Calculated properties

Ge7Si5 (P3m1) | LAK | volume: 22.5 Å³/atom
TaTe2, sheet, +3% biaxial strain in its plane | DFT (LDA) (remark: without LO-TO splitting) | highest zone-center phonon: 197 cm-1
ordered W0.5Mo0.5SSe (P-6m2), biaxial ε_∥ = +1.2%, (0001) plane | MACE-MPA-0+D3(BJ) (machine-learned potential) | volume: 19.6 Å³/atom
zinc-blende indium arsenide (F-43m), -4.5% biaxial (001) strain at constant perpendicular cell length | PBEsol+D3 | lowest optical phonon at the zone centre (negative if imaginary): 244.2 cm⁻¹
Co3Ni3Cd2C2 (Pmmm) | MACE-MPA-0 (machine-learned potential) | bulk modulus: 163 GPa
WAg (Cmme) | DFT-PBEsol | density of states within about 0.2 eV of the Fermi level: 0.488 states/eV per atom | mean Fermi velocity: 5.657 10⁵ m/s | Drude plasma energy (mean over directions): 5.732 eV | resistivity times mean free path, ρλ (mean over directions): 10.61 10⁻¹⁶ Ω m²
ordered W0.75Mo0.25S0.5Te1.5 (Pm), biaxial ε_∥ = +1%, (001) plane | PBE+D3(BJ) | lattice constant a: 6.310 Å | lattice constant b: 3.398 Å | lattice constant c: 12.98 Å | density: 8.818 g/cm³ | mean distance to the nearest neighbour: 2.590 Å | shortest distance from Mo to its first shell of neighbours: 2.414 Å
Fe2CoPdB4 (Pm) | DFT-PBEsol | formation energy: -0.32 eV/atom